Calculations on Fe substituting for Ni in V2NiSi2 (space group C2/m) (1 in 6) with SOGGA (remark: doubtful: it includes the strain energy of another functional's geometry) yield a substitution energy of 0.58 eV.

Calculations on a C-for-P substitution (next to 2 Al and 2 B) in Al3B2GaP6 (space group C2, no. 5) (1-in-18 replacement) with PET-OMat-S (machine-learned potential) yield a substitution energy of 1.93 eV.

With MACE-MPA-0 (machine-learned potential), we obtain for a Ge-for-As substitution (site 2 of 3) in As4Co3La2Mn (space group P-4m2, no. 115) (1-in-16 replacement) (remark: not the ground state) a substitution energy of 0.51 eV.

Calculations on an As-for-Te substitution in Br3NbTe (space group P2/c, no. 13) (1-in-8 replacement) with mBEEF (remark: doubtful: it includes the strain energy of another functional's geometry) yield a substitution energy of 0.53 eV.

Calculations on Cu substituting for Pd in Pd (space group Fm-3m) (1 in 27) with r2SCAN yield a substitution energy of -0.30 eV.

Calculations on La substituting for Ti in B2 TiRu (space group Pm-3m) (1 in 16) with PET-OMat-S (machine-learned potential) yield a substitution energy of 3.42 eV.

With HSE06, we obtain for Cu substituting for Ni (4-fold site) in CaLa2Ni4Ga2 (space group C2/m) (1 in 12) a substitution energy of 0.24 eV.

With optPBE-vdW, we obtain for B substituting for C (site 2 of 4) in Si3C2Sn (space group P3m1) (1 in 12) (remark: doubtful: it includes the strain energy of another functional's geometry) a substitution energy of -1.13 eV.